First-principles data

compound; symmetry; method; result
La5Bi3; P63/mcm; r2SCAN+rVV10; calculated band gap Eg 0.00 eV
YScRuPt; P4mm; r2SCAN; atomic volume 18.6 A^3/atom
La2CoZn16; R3m; r2SCAN; net magnetization 0.00 μB per atom
CuNi(SO4)2; P21/c; r2SCAN+U; VB1–VB2 splitting in the spin channel of the VBM 0.11 eV